Calculated properties

Q: What does PBEsol + Landauer transport give for interstitial C at the Σ5 (310)[001] symmetric tilt grain boundary in θ-CuAl2 (areal solute density 1.1 atoms/nm²) (remark: the same calculation in r2SCAN missed its lab check on pure metals' clean boundaries; may include another fault beside the boundary; may not be converged)?
A: The increase in resistance-area product over the clean boundary is 0.224 fΩ m², the ASR (area-specific resistance) is 0.672 fΩ m², the average electron reflection coefficient is 39.1 % and the Landauer G/A is 0.5827 ×10¹⁵ S/m².

Q: What does LAK + Landauer transport give for W at the Σ3 (112)[1-10] symmetric tilt grain boundary in fcc Cu (substituting for Cu, 6.39 solute atoms per nm²) (remark: the same calculation in r2SCAN missed its lab check on pure metals' clean boundaries; may not be converged)?
A: The increase in resistance-area product over the clean boundary is 0.893 fΩ m², the ASR (area-specific resistance) is 1.00 fΩ m², the average electron reflection coefficient is 53.0 % and the Landauer G/A is 0.5290 ×10¹⁵ S/m².

Q: What does r²SCAN + Landauer transport give for Ta occupying the Ni sublattice at the Σ9 (221)[11̄0] symmetric tilt boundary of CsCl-structured NiAl (areal solute density 4.06 atoms/nm²) (remark: this method missed its lab check on pure metals' clean boundaries; a lower structure may exist; may not be converged)?
A: The increase in resistance-area product over the clean boundary is 0.080 fΩ m², the ASR (area-specific resistance) is 1.20 fΩ m², the average electron reflection coefficient is 55.9 % and the Landauer G/A is 0.4675 ×10¹⁵ S/m².

Task: estimate the r²SCAN + Landauer transport result for Ti at the Σ9 (221)[11̄0] symmetric tilt grain boundary in fcc Ir (substitutional at Ir site, 2.25 solute atoms/nm²) (remark: this method missed its lab check on pure metals' clean boundaries; may not be converged).
Answer: increase in resistance-area product over the clean boundary 0.161 fΩ m², ASR (area-specific resistance) 0.795 fΩ m², average electron reflection coefficient 60.9 % and Landauer G/A 0.7658 ×10¹⁵ S/m²

Q: What does LAK + Landauer transport give for Zn at the Σ13(510)[001] symmetric tilt GB in bcc Mo (substitutional at Mo site, 1.32 solute atoms/nm²) (remark: the same calculation in r2SCAN missed its lab check on pure metals' clean boundaries; may not be converged)?
A: The increase in resistance-area product over the clean boundary is 0.073 fΩ m², the ASR (area-specific resistance) is 0.698 fΩ m², the average electron reflection coefficient is 45.4 % and the Landauer G/A is 0.6505 ×10¹⁵ S/m².

Task: estimate the r²SCAN + Landauer transport result for the Cl-decorated Σ17 [001](530) symmetric tilt GB of bcc-W (substitutional at W site, 3.42 solute atoms/nm²) (remark: this method missed its lab check on pure metals' clean boundaries; the solute changed the boundary's structure; may not be converged).
Answer: increase in resistance-area product over the clean boundary 0.31 fΩ m², ASR (area-specific resistance) 1.86 fΩ m², average electron reflection coefficient 60.9 % and Landauer G/A 0.3279 ×10¹⁵ S/m²

Q: What does r²SCAN + Landauer transport give for Ag substituting for Ru at the Σ3 (111)[1-10] symmetric tilt grain boundary in CsCl-type RuAl (1.62 solute atoms per nm²) (remark: this method missed its lab check on pure metals' clean boundaries; the solute hardly binds there; the solute's site lies off the boundary plane; may not be converged)?
A: The increase in resistance-area product over the clean boundary is 0 fΩ m², the ASR (area-specific resistance) is 1.50 fΩ m², the average electron reflection coefficient is 67.6 % and the Landauer G/A is 0.4504 ×10¹⁵ S/m².

Q: What does LAK + Landauer transport give for Ag at the Σ9 (114)[1-10] symmetric tilt grain boundary in fcc Rh (substituting for Rh, 3.26 solute atoms per nm²) (remark: the same calculation in r2SCAN missed its lab check on pure metals' clean boundaries; may not be converged)?
A: The increase in resistance-area product over the clean boundary is 0.158 fΩ m², the ASR (area-specific resistance) is 0.557 fΩ m², the average electron reflection coefficient is 57.1 % and the Landauer G/A is 1.025 ×10¹⁵ S/m².

Task: estimate the r²SCAN + Landauer transport result for Co-for-Ni substitution at the (111) twin boundary of MnP-structure NiSi (areal solute density 2.63 atoms/nm²) (remark: this method missed its lab check on pure metals' clean boundaries; the solute hardly binds there; the solute's site lies off the boundary plane; may not be converged).
Answer: increase in resistance-area product over the clean boundary 0.11 fΩ m², ASR (area-specific resistance) 1.66 fΩ m², average electron reflection coefficient 50.4 % and Landauer G/A 0.3037 ×10¹⁵ S/m²

Q: What does PBEsol + Landauer transport give for Zn substituting for Ti at the (113) twin boundary in C54 TiSi2 (1.4 solute atoms per nm², with a the shortest axis and c the longest) (remark: the same calculation in r2SCAN missed its lab check on pure metals' clean boundaries; may not be converged)?
A: The increase in resistance-area product over the clean boundary is 0.23 fΩ m², the ASR (area-specific resistance) is 1.89 fΩ m², the average electron reflection coefficient is 53.1 % and the Landauer G/A is 0.2814 ×10¹⁵ S/m².

Q: What does PBEsol + Landauer transport give for substitutional Mo on Al sites at the Σ5 (310)[001] STGB in L1₂ Al₃Sc (areal solute density 1.89 atoms/nm²) (remark: the same calculation in r2SCAN missed its lab check on pure metals' clean boundaries; may not be converged)?
A: The increase in resistance-area product over the clean boundary is -0.030 fΩ m², the ASR (area-specific resistance) is 1.73 fΩ m², the average electron reflection coefficient is 50.1 % and the Landauer G/A is 0.2897 ×10¹⁵ S/m².

Task: estimate the PBEsol + Landauer transport result for a Σ = 13 (510)[001] symmetrical tilt grain boundary decorated with titanium in face-centred cubic Al (substitutional at Al site, 2.46 solute atoms/nm²) (remark: the same calculation in r2SCAN missed its lab check on pure metals' clean boundaries; may not be converged).
Answer: increase in resistance-area product over the clean boundary 0.231 fΩ m², ASR (area-specific resistance) 0.499 fΩ m², average electron reflection coefficient 43.3 % and Landauer G/A 0.8679 ×10¹⁵ S/m²

Task: estimate the PBEsol + Landauer transport result for fluorite CoSi₂ Σ3 (112)[11̄0] symmetric tilt grain boundary with P replacing Si (areal solute density 0.96 atoms/nm²) (remark: the same calculation in r2SCAN missed its lab check on pure metals' clean boundaries; the solute hardly binds there; the solute's site lies off the boundary plane; may not be converged).
Answer: increase in resistance-area product over the clean boundary 0.030 fΩ m², ASR (area-specific resistance) 1.64 fΩ m², average electron reflection coefficient 57.2 % and Landauer G/A 0.3495 ×10¹⁵ S/m²

Q: What does r²SCAN + Landauer transport give for interstitial O at the (112)[1-10] symmetric tilt grain boundary in C11b MoSi2 (areal solute density 1.22 atoms/nm²) (remark: this method missed its lab check on pure metals' clean boundaries; may not be converged; sensitive to the cell, as the crystal has few channels)?
A: The increase in resistance-area product over the clean boundary is -4.4 fΩ m², the ASR (area-specific resistance) is 10.5 fΩ m², the average electron reflection coefficient is 57.6 % and the Landauer G/A is 0.05500 ×10¹⁵ S/m².

Task: estimate the r²SCAN + Landauer transport result for Ni impurity at the hcp Ru (112̄3)[11̄00] symmetric tilt GB (substitutional at Ru site, 1.21 solute atoms/nm²) (remark: this method missed its lab check on pure metals' clean boundaries; may not be converged).
Answer: increase in resistance-area product over the clean boundary -0.009 fΩ m², ASR (area-specific resistance) 0.640 fΩ m², average electron reflection coefficient 52.7 % and Landauer G/A 0.8237 ×10¹⁵ S/m²